1. bare (111)-oriented iridium surface, surface Ir atom (bonded to 9 Ir, and to Cl of the adsorbate; level with the adsorbate-free surface's top heavy atom; one of 3 alike) beside reacted SiMe3Cl (split into C3H9Si (on Ir) and Cl (on Ir)), surface coverage 0.98 nm⁻²: PBEsol ΔSCF on r2SCAN+rVV10 geometries (remark: its lab check passed, but had no case like this; other products may be lower) iridium 4f7/2 electron binding energy below the Fermi level after calibration against a single experimental peak 60.46 eV, Ir 4f7/2 CLS relative to the substrate component -0.34 eV